Computed values

1. Fe2PdAlC (P4/mmm): PET-OMat-S (machine-learned potential) elastic constant C44 35.78 GPa, Poisson's ratio (Hill average) 0.319, longitudinal speed of sound in a polycrystal 5.981 km/s, transverse speed of sound in a polycrystal 3.083 km/s, elastic Debye temperature 451.8 K
2. rhombohedral Nb6Au7 (R-3m): PET-OMat-S (machine-learned potential) elastic constant C44 24.88 GPa, Poisson's ratio (Hill average) 0.416, longitudinal speed of sound in a polycrystal 3.909 km/s, transverse speed of sound in a polycrystal 1.484 km/s, elastic Debye temperature 190.5 K
3. tetragonal Co3Ni4 (I4/mmm): PET-OMat-S (machine-learned potential) elastic constant C44 136.2 GPa, Poisson's ratio (Hill average) 0.278, longitudinal speed of sound in a polycrystal 5.913 km/s, transverse speed of sound in a polycrystal 3.281 km/s, elastic Debye temperature 492.4 K
4. tetragonal ordered In0.8Ga0.2Sb (I-4): r2SCAN meta-GGA elastic constant C44 31.35 GPa, Poisson's ratio (Hill average) 0.272, Vickers hardness (empirical estimate) 3.655 GPa, longitudinal speed of sound in a polycrystal 3.717 km/s, transverse speed of sound in a polycrystal 2.082 km/s, elastic Debye temperature 213.3 K
5. trigonal MnNiS2O8 (P-3m1): r2SCAN meta-GGA elastic constant C44 25.93 GPa, largest spin moment on one atom 4.561 μB, Poisson's ratio (Hill average) 0.338, longitudinal speed of sound in a polycrystal 6.524 km/s, transverse speed of sound in a polycrystal 3.225 km/s, elastic Debye temperature 477.6 K
6. BaLi4Bi2 (R-3m): PET-OMat-S (machine-learned potential) elastic constant C44 15.30 GPa, Poisson's ratio (Hill average) 0.184, longitudinal speed of sound in a polycrystal 3.126 km/s, transverse speed of sound in a polycrystal 1.944 km/s, elastic Debye temperature 214.2 K
7. tetragonal ordered NaIn0.5Al0.5S2 (I-4): PET-OMat-S (machine-learned potential) elastic constant C44 20.04 GPa, Poisson's ratio (Hill average) 0.333, longitudinal speed of sound in a polycrystal 4.367 km/s, transverse speed of sound in a polycrystal 2.185 km/s, elastic Debye temperature 248.6 K
8. CuScSe2 (P3m1): PET-OMAD-S+D3(BJ) (machine-learned potential) elastic constant C44 22.52 GPa, Poisson's ratio (Hill average) 0.347, longitudinal speed of sound in a polycrystal 4.734 km/s, transverse speed of sound in a polycrystal 2.289 km/s, elastic Debye temperature 284.8 K
9. Sc4NiPt2Co (R-3m): PET-OMat-S (machine-learned potential) elastic constant C44 32.12 GPa, Poisson's ratio (Hill average) 0.363, longitudinal speed of sound in a polycrystal 4.495 km/s, transverse speed of sound in a polycrystal 2.083 km/s, elastic Debye temperature 272.4 K
10. cubic CoSn (Pm-3m), at the lattice parameters of CoAl: DFT-LDA elastic constant C44 193.1 GPa, Poisson's ratio (Hill average) 0.390, longitudinal speed of sound in a polycrystal 7.056 km/s, transverse speed of sound in a polycrystal 2.992 km/s, elastic Debye temperature 455.0 K
11. tetragonal TaW4 (I4/m): EAM (force field) elastic constant C44 142.9 GPa, Poisson's ratio (Hill average) 0.292, longitudinal speed of sound in a polycrystal 4.955 km/s, transverse speed of sound in a polycrystal 2.687 km/s, elastic Debye temperature 352.7 K [lab value: Ta0.20W0.80 (alloy, A2 (bcc), Im-3m): Debye temperature 354 K (calorimetric, low-temperature limit)]
12. trigonal TaNb2MoCo8 (P3m1): MACE-MPA-0 (machine-learned potential) elastic constant C44 66.67 GPa, Poisson's ratio (Hill average) 0.343, longitudinal speed of sound in a polycrystal 5.576 km/s, transverse speed of sound in a polycrystal 2.724 km/s, elastic Debye temperature 390.9 K